DFT results

Formula  Case  Functional  Remark  Bond strength (BDE, 0 K) [eV]
the gas-phase dissociation SnF4(SMe2) → SnF3(SMe2) + F  -  PBE0-D3(BJ)//ωB97X-D3(BJ)  not checked against measurements  4.50
SbOBr + Br channel of gas-phase SbOBr2 dissociation  -  ωB97M-V//ωB97X-D3(BJ)  not checked against measurements  1.20
TeO + Br channel of gas-phase TeOBr dissociation  -  ωB97M-V//ωB97X-D3(BJ)  not checked against measurements  1.96
the gas-phase dissociation TiCl3(OPh) → TiCl3 + OPh  -  PBE0-D3(BJ)//ωB97X-D3(BJ)  not checked against measurements  3.17
gas-phase dissociation CuCp(N2) → CuCp + N2  -  B2GP-PLYP-D3(BJ)//ωB97X-D3(BJ)  not checked against measurements  1.21
gas-phase dissociation BH(OtBu) → B(OtBu) + H  -  B2GP-PLYP-D3(BJ)//ωB97X-D3(BJ)  not checked against measurements  2.33
SnCl(CO) + Cl channel of gas-phase SnCl2(CO) dissociation  -  ωB97M-V//ωB97X-D3(BJ)  not checked against measurements  3.93
the gas-phase dissociation AlMe2(hfac) → AlMe2 + hfac  hfac: hexafluoroacetylacetonato  B2GP-PLYP-D3(BJ)//ωB97X-D3(BJ)  not checked against measurements  6.15